GGA-PBE run on tetragonal ScGaAlN3 (I4mm), under biaxial strain of -3% in the (001) plane finished: hole mass (harmonic mean over directions) = 0.321 m_e
LDA run on trigonal Ge2As2Te5 (P-3m1) finished: hole mass (harmonic mean over directions) = 0.123 m_e
AM05 run on rhombohedral sodium hydroxide (NaOH) (R3m) (remark: doubtful) finished: hole mass (harmonic mean over directions) = 1.397 m_e
SCAN run on rhombohedral RbBiO2 (R-3m) finished: hole mass (harmonic mean over directions) = 1.818 m_e
GFN1-xTB (tight binding) run on monoclinic SnGeSi4N8 (Pm), ε_[100] = -2.4%, uniaxial finished: hole mass (harmonic mean over directions) = 2.553 m_e, energy relative to the unstrained cell = 3.932 meV/atom, uniaxial stress, positive in tension = -4.339 GPa
GGA-PBEsol run on hexagonal Zn2Al2O5 (P6_3/mmc), -3% biaxial strain parallel to (10-10), zero out-of-plane strain finished: hole mass (harmonic mean over directions) = 1.824 m_e, energy relative to the unstrained cell = 26.82 meV/atom, mean in-plane stress, positive in tension = -14.50 GPa
GGA-PBE run on monoclinic lanthanum lutetium oxide (LaLuO3) (C2/m) (remark: doubtful) finished: hole mass (harmonic mean over directions) = 2.286 m_e
LDA run on SnSi2O6 (C222) (remark: doubtful) finished: hole mass (harmonic mean over directions) = 1.911 m_e
GGA-PBEsol run on CdPtCl6 (R-3) (remark: doubtful) finished: hole mass (harmonic mean over directions) = 1.892 m_e
GGA-PBE run on monoclinic Ba2YCu5S6 (C2/m), under biaxial strain of -0.75% in the (100) plane finished: hole mass (harmonic mean over directions) = 0.718 m_e, energy relative to the unstrained cell = 0.925 meV/atom, mean in-plane stress, positive in tension = -0.881 GPa
GGA-PBEsol run on InAlGa2Se6 (Cm) finished: hole mass (harmonic mean over directions) = 0.832 m_e
LDA run on orthorhombic AlBN2 (Pmm2), under an applied pressure of 1 GPa (remark: doubtful) finished: hole mass (harmonic mean over directions) = 2.105 m_e
r²SCAN run on tetragonal ordered Na0.8Li0.2F (I4/mmm) (remark: doubtful) finished: hole mass (harmonic mean over directions) = 3.953 m_e
rSCAN run on BaCl2 (Pnma), -1.5% biaxial strain in the (100) plane (remark: doubtful) finished: hole mass (harmonic mean over directions) = 1.310 m_e
GGA-PBEsol run on monoclinic TaNbO5 (P2_1/m), under an applied pressure of 8 GPa finished: hole mass (harmonic mean over directions) = 2.029 m_e
GGA-PBEsol run on Ba3SrTa2O9 (P-3m1), -1% biaxial strain in the (11-20) plane finished: hole mass (harmonic mean over directions) = 1.491 m_e, energy relative to the unstrained cell = 2.018 meV/atom, mean in-plane stress, positive in tension = -1.939 GPa